Calculated properties

Compound  Space group  Theory  Result
Ta4FeP  P4/mcc  r²SCAN  elastic constant (C11) 384 GPa; elastic constant (C12) 143 GPa; elastic constant (C13) 157 GPa; elastic constant (C33) 380 GPa; elastic constant (C44) 118 GPa; elastic constant (C66) 126 GPa
CaPd2Pt  R-3m  r²SCAN  absorption of a small sphere in water (400 to 700 nm) 19 μm²/μm³; absorption of a small sphere in water (700 to 1350 nm) 4.6 μm²/μm³